Simulation summary

amorphous In-Ga-Zn-O (In:Ga:Zn = 5:1:3), O atom (bonded to 3 In and 1 Zn; 3.64 Å from the defect) at an O vacancy (charge +2; the missing O was bonded to 2 In and 2 Zn; nearest metals Zn at 2.4 Å, In at 2.6 Å, Zn at 2.6 Å, In at 2.7 Å and In at 3.3 Å) by LAK on r2SCAN geometries (remark: such values missed their lab check; a learned potential made the glass; includes a lasting rearrangement of the glass; the sign means little, as η is near 1) => quadrupole coupling C_Q of ¹⁷O 3.20 MHz